Simulation summary

Within DFT-PBE, ordered In0.5GaAl0.5O3 (space group R3) (+3% (0001) biaxial strain) is found to have a strain-induced change in total energy of 22.67 meV/atom and a half-trace of the in-plane stress tensor (compression negative) of 11.51 GPa.

Ge3N4 (space group I-43d) (-0.75% (110) biaxial strain) was studied in MACE-MPA-0 (machine-learned potential), where its strain-induced change in total energy equals 1.508 meV/atom and its half-trace of the in-plane stress tensor (compression negative) equals -2.751 GPa.